We ran r2SCAN+rVV10 shifted to the HSE06 gap on PSF$_3$ [P2$_1$/c] and found that its long-wavelength index of refraction is 1.58, its optical dielectric constant is 2.49, its n(589 nm) is 1.60, its birefringence in the long-wavelength limit is 0.188, its refractive-index anisotropy at 589 nm is 0.204 and its Abbe number is 43. When Li2YScTe4 [P2/m] is calculated with r2SCAN shifted to the HSE06 gap+SOC, the long-wavelength index of refraction is 2.87, the optical dielectric constant is 8.23, the n(589 nm) is 3.56, the birefringence in the long-wavelength limit is 0.194, the refractive-index anisotropy at 589 nm is 0.562 and the direct absorption onset at α = 1 μm⁻¹ is 1.88 eV. When Na$_2$LiBr$_3$ [C2/m] is calculated with r2SCAN+rVV10 shifted to the HSE06 gap, the long-wavelength index of refraction is 1.73, the optical dielectric constant is 3.00, the n(589 nm) is 1.76, the birefringence in the long-wavelength limit is 0.001, the refractive-index anisotropy at 589 nm is 0.001 and the Abbe number is 37. We ran r2SCAN shifted to the HSE06 gap on Sc$_{11}$Sb$_3$O$_{24}$ [P1] and found that its long-wavelength index of refraction is 2.01, its optical dielectric constant is 4.04, its n(589 nm) is 2.05, its birefringence in the long-wavelength limit is 0.024, its refractive-index anisotropy at 589 nm is 0.026 and its Abbe number is 38. When NdMoO$_4$Br [P$\bar{1}$] is calculated with r2SCAN shifted to the HSE06 gap, the long-wavelength index of refraction is 1.99, the optical dielectric constant is 3.96, the n(589 nm) is 2.04, the birefringence in the long-wavelength limit is 0.158, the refractive-index anisotropy at 589 nm is 0.176 and the Abbe number is 25. When Cs3BaPb2Cl9 [P-3m1] is calculated with r2SCAN shifted to the HSE06 gap+SOC, the long-wavelength index of refraction is 1.78, the optical dielectric constant is 3.16, the n(589 nm) is 1.84, the birefringence in the long-wavelength limit is 0.007, the refractive-index anisotropy at 589 nm is 0.008 and the Abbe number is 16. We ran r2SCAN shifted to the HSE06 gap on Ga$_8$As$_7$P [F$\bar{4}$3m] and found that its long-wavelength index of refraction is 3.22, its optical dielectric constant is 10.4, its n(589 nm) is 3.67, its direct absorption onset at α = 1 μm⁻¹ is 1.54 eV, its calculated onset–gap separation (E$_{onset}$ − E$_{gap}$) is 0.04 eV and its direct absorption onset at α = 10 μm⁻¹ is 2.73 eV. When GaAs0.875P0.125 (alloy, F-43m) is measured, the refractive index is 3.41 (polycrystal, at 1030 nm, 300 K, Se- or Te-doped, n~1e18 cm-3). When GaP0.125As0.875 (alloy, F-43m) is measured, the electronic permittivity is 10.46 (single crystal, 300 K, infrared optical measurement). We ran r2SCAN shifted to the HSE06 gap on LaCm$_3$(PO$_4$)$_4$ [Cm] and found that its long-wavelength index of refraction is 1.74, its optical dielectric constant is 3.04, its n(589 nm) is 1.76, its birefringence in the long-wavelength limit is 0.069, its refractive-index anisotropy at 589 nm is 0.071 and its Abbe number is 75. We ran r2SCAN shifted to the HSE06 gap on Ca$_2$TaN$_3$ [Cmc2$_1$] and found that its long-wavelength index of refraction is 2.23, its optical dielectric constant is 4.99, its n(589 nm) is 2.32, its birefringence in the long-wavelength limit is 0.055, its refractive-index anisotropy at 589 nm is 0.058 and its Abbe number is 20. When C$_{14}$H$_{14}$F$_3$NO$_2$ [P$\bar{1}$] is calculated with r2SCAN+rVV10 shifted to the HSE06 gap, the long-wavelength index of refraction is 1.66, the optical dielectric constant is 2.77, the n(589 nm) is 1.69, the birefringence in the long-wavelength limit is 0.149, the refractive-index anisotropy at 589 nm is 0.165 and the Abbe number is 35. When InAlO3 [P63/mmc] is calculated with r2SCAN shifted to the HSE06 gap, the long-wavelength index of refraction is 1.85, the optical dielectric constant is 3.41, the n(589 nm) is 1.87, the birefringence in the long-wavelength limit is 0.043, the refractive-index anisotropy at 589 nm is 0.042 and the Abbe number is 44. We ran r2SCAN shifted to the HSE06 gap on Sr4Ga2O7 [P21/c] and found that its long-wavelength index of refraction is 1.80, its optical dielectric constant is 3.23, its n(589 nm) is 1.82, its birefringence in the long-wavelength limit is 0.011, its refractive-index anisotropy at 589 nm is 0.011 and its Abbe number is 41. When CuTaPS$_5$ [P$\bar{1}$] is calculated with r2SCAN+rVV10 shifted to the HSE06 gap, the long-wavelength index of refraction is 2.67, the optical dielectric constant is 7.12, the n(589 nm) is 2.93, the birefringence in the long-wavelength limit is 0.208, the refractive-index anisotropy at 589 nm is 0.417 and the direct absorption onset at α = 1 μm⁻¹ is 1.48 eV. We ran r2SCAN shifted to the HSE06 gap on TlH$_2$F$_3$ [C2/c] and found that its long-wavelength index of refraction is 1.65, its optical dielectric constant is 2.72, its n(589 nm) is 1.68, its birefringence in the long-wavelength limit is 0.032, its refractive-index anisotropy at 589 nm is 0.030 and its Abbe number is 36. We ran r2SCAN+rVV10 shifted to the HSE06 gap on Pb$_9$(ClO$_4$)$_2$F$_{16}$ [R$\bar{3}$] and found that its long-wavelength index of refraction is 1.77, its optical dielectric constant is 3.15, its n(589 nm) is 1.80, its birefringence in the long-wavelength limit is 0.006, its refractive-index anisotropy at 589 nm is 0.007 and its Abbe number is 41. We ran r2SCAN shifted to the HSE06 gap on Ba(ClO$_3$)$_2$·H$_2$O [C2/c] and found that its long-wavelength index of refraction is 1.65, its optical dielectric constant is 2.71, its n(589 nm) is 1.66, its birefringence in the long-wavelength limit is 0.099, its refractive-index anisotropy at 589 nm is 0.104 and its Abbe number is 59. In experiments on Ba(ClO3)2·H2O (C2/c), the refractive index is 1.577 (monoclinic, anisotropic crystal).